Simulation summary

## α-alumina (R-3c, rhombohedral), defect pair of a copper interstitial and nitrogen substituting for oxygen, charge +1, spin 1/2, about C1 symmetry, nucleus: Al with 5 O at 1.83 to 2.12 Å and 1 N at 1.88 Å, 2.8 Å from the atom with the most spin
r²SCAN on HSE06 geometries results
e²qQ/h of ²⁷Al: -8.20 MHz
net unpaired spin inside the atomic Voronoi polyhedron: 0.000 electrons